Calculated properties

DFT (r2SCAN) run on orthorhombic Mg2GaPN4 (Pmn21), ε_biax = +1.6% in the (001) plane, all other strains zero (remark: without LO-TO splitting) finished: highest zone-center phonon frequency = 915 cm-1
DFT-PBEsol run on Mg2CuGaTe4 (I-42m) (remark: without LO-TO splitting) finished: highest zone-center phonon frequency = 275 cm-1
rVV10+SOC run on cubic MgPtCuGa (F-43m) (remark: without LO-TO splitting) finished: highest zone-center phonon frequency = 274 cm-1
BEEF-vdW run on tetragonal WCu2 (I4/mmm) (remark: without LO-TO splitting) finished: highest zone-center phonon frequency = 224 cm-1